We ran HSE06+D3 on SrLu<sub>2</sub>S<sub>4</sub> (strontium lutetium sulfide) (Pnma, no. 62) and found that its ΔE<sub>f</sub> is -2.4 eV atom⁻¹.
When Y<sub>4</sub>HgTe<sub>3</sub> (yttrium mercury telluride) (R-3m, no. 166) is calculated with r²SCAN+rVV10, the ΔE<sub>f</sub> is -1.3 eV atom⁻¹.